First-principles data

Co2ZnSi (P4/mmm) by r²SCAN → mean energy of a set of vacancies 1.07 eV
IrBe4Al (F-43m) by G0W0@r2SCAN → calculated band gap by G0W0 1.12 eV
KAgZrS3 (P21/m) by DD-r2SCANH with spin-orbit coupling → calculated band gap 1.9 eV
Hf4ZrN4 (I4/m) by r2SCAN+rVV10 → density 12.33 g/cm³, energy above competing phases 45 meV/atom, cohesive energy 7.57 eV/atom, states at Fermi level 0.42 per eV per atom
SrThN2 (R-3m) by r²SCAN → density 7.89 g/cm³, energy above competing phases -177 meV/atom, cohesive energy 5.86 eV/atom
Ni3AlO6 (P21/m) by r²SCAN → largest atomic moment 0.89 μB, magnetisation 0.00 T, lead of parallel spins over the best other order -2 meV per magnetic atom
Ba2SmInSe5 (Cmc21), neutral Se vacancy, Se-rich by r2SCAN+rVV10 → defect formation energy 2.1 eV
SrNi3 (P6_3/mmc) by r²SCAN (remark: the magnetic order is undecided) → largest atomic moment 0.46 μB, magnetisation 0.00 T, size of the spin polarisation at Fermi level 0.00 %, lead of parallel spins over the best other order 0.0 meV per magnetic atom
InGaTe (I4_1md) by r²SCAN → shear modulus 17 GPa, Young's modulus 44 GPa
LaTa2O6 (C2/m) by r²SCAN → density 7.74 g/cm³, energy above competing phases 87 meV/atom, cohesive energy 7.34 eV/atom, states at Fermi level 0.06 per eV per atom
SmAuSb2 (P4/nmm) by r2SCAN+rVV10 → bulk modulus 80 GPa
ScMgB (P-3m1) by r2SCAN+rVV10 → net moment 0.0 μB/atom
AgMg2InTe4 (I-42m) by HSE → calculated band gap 2.0 eV
Sc4AgIn3 (P4/mmm) by r²SCAN → energy of formation -0.5 eV/atom
Ca2Pd3Cu (R-3m), (20-25) surface by r2SCAN+rVV10 → surface energy 1.4 J/m2
Mg3TeSe2 (Cc) by HSE → calculated least direct gap 3.26 eV